- gas-phase dissociation MoF5(NHtBu) → MoF5 + NHtBu: ωB97M-V//ωB97X-D3(BJ) (remark: not checked against measurements) bond dissociation energy D_0 1.99 eV
- the reaction Si(CH3)(OC(CF3)(CHC(CF3)(O)))* → SiOC(CF3)(CHC(CF3)(O))* + CH3* on Ru(0001): harmonic transition-state theory on optB88-vdW//rev-vdW-DF2 (remark: the same calculation in rev-vdW-DF2 missed its lab check on barriers) log₁₀ of the forward rate constant k_f (s⁻¹) at 200 °C 0.8, log₁₀ of the forward rate constant k_f (s⁻¹) at 300 °C 2.8, log₁₀ of the forward rate constant k_f (s⁻¹) at 400 °C 4.3, base-10 logarithm of the per-site reverse rate constant in s⁻¹ at 300 °C and unit coverages 6.6
- amorphous oxide with a metal composition of In:Ga:Zn = 2:2:1, O atom (bonded to 2 Ga and 1 Zn; 2.99 Å from the defect) at interstitial H (charge -1; as a hydroxyl; nearest metals Ga at 2.6 Å, In at 2.6 Å, Ga at 2.6 Å, In at 2.7 Å and Ga at 3.1 Å): DFT (r2SCAN) (remark: not checked against measurements; a learned potential made the glass; it may ionize in a larger cell; metals trap two of the electrons, and in HSE06 such forms are almost never as stable as charge +1; without the cell's charged background, about 0.2 eV higher per unit of positive charge; with the core hole its sign may differ) initial-state O 1s binding energy relative to the average for oxygen in the defect-free film 0.65 eV, initial-state ΔBE(O 1s) vs. the same atom without the defect 0.26 eV
- gas-phase dissociative electron attachment e⁻ + SiH2(OSiMe3) → SiH2 + OSiMe3⁻: CCSD(T)//ωB97X-D3(BJ) (remark: not checked against measurements) thermodynamic energy threshold E_thr at 0 K 1.49 eV
- SrTiO3 in the perovskite structure with 2 La and 2 Ga substituting for Sr and Ti, respectively, per 8 f.u., one quasi-random cell, stress-free, space group Amm2, pseudocubic axes a ≤ b ≤ c: DFT (LDA) (remark: the same calculation in PBEsol on the r2SCAN+rVV10 structure missed its lab check) aa component of the electronic dielectric tensor 5.82, optical dielectric constant along the b axis 5.79, c-axis electronic dielectric constant 5.79
- MoOCl2 on Si-terminated Mo3Si(110): optB88-vdW//rev-vdW-DF2 (remark: the same calculation in rev-vdW-DF2 missed its lab check on binding energies; some starts fell apart, so it may be short-lived) harmonic free energy of adsorption at 10 Pa and 200 °C -2.29 eV, harmonic free energy of adsorption at 10 Pa and 300 °C -1.99 eV, harmonic free energy of adsorption at 10 Pa and 400 °C -1.69 eV
- L12 PdCu3 (space group Pm-3m): DFT (r2SCAN) a-axis lattice constant 3.6723 Å [observed: a = 3.65 Å (L1_2)]
- [Mo(NO3)(H2O)5]2+ (solvent: water), octahedral, quartet, ligand bound by 1 O; ligand, in any protonation state: nitrate: ωB97M-V/SMD//B3LYP-D4 with no outer waters Mo IAO atomic charge 1.58 e, NO3 ligand charge (IAO) -0.67 e, average IAO charge per water ligand 0.22 e, most positive H atomic charge (IAO) 0.453 e, spin population ρ_s(Mo) 2.87
- Si, Sb_Si–H_i pair, charge 0, C3v symmetry, local vibrational mode: the highest of 2, mainly a stretch of Si-H: DFT (r2SCAN) (remark: the neighbours' giving way would lower it by roughly 2%) ν_anh(0→1) of the uncoupled mode 1634 cm-1, anharmonic wavenumber of the first overtone 3171 cm-1, anharmonic v = 0 → 1 transition wavenumber on deuteration (H → D) 1190 cm-1, hydrogen-to-deuterium ratio of anharmonic vibrational wavenumbers 1.374, relative anharmonic shift from the harmonic wavenumber -5.7 %
- amorphous In-Ga-Zn oxide (In:Ga:Zn = 3:2:1), O atom (bonded to 2 In and 2 Ga at 2.04 to 2.20 Å), defect-free, quenched sample 2: r2SCAN with semicore states (remark: such values missed their lab check; a learned potential made the glass) ¹⁷O quadrupolar coupling constant C_Q -2.39 MHz
- aluminum- and fluorine-doped TiO2 anatase (1 Al in place of titanium and 1 F in place of oxygen in 8 formula units), lowest arrangement found, stress-free, space group Cm, the ideal anatase cell's axes a ≤ b: PBEsol on r2SCAN+rVV10 geometries (remark: this method missed its lab check) aa component of the electronic dielectric tensor 6.06, optical dielectric constant along the b axis 6.26, c-axis electronic dielectric constant 5.59
- aqueous reaction H2O + H16OSi10 (SMILES O[Si]12[SiH2][SiH]3[SiH2][SiH]([SiH2][SiH]([SiH2]3)[SiH2]1)[SiH2]2) → H18O2Si10 (SMILES O[Si]1(O)[SiH2][SiH]2[SiH2][SiH]([SiH3])[SiH2][SiH]([SiH2]2)[SiH2]1), undissociated molecules at 1 mol/L in pure water, no explicit solvent: DLPNO-CCSD(T)/CBS//B3LYP-D4 plus ωB97M-V/SMD solvation (remark: checked against only a few measurements) Gibbs free energy change for the reaction at 25 °C -49.3 kJ mol⁻¹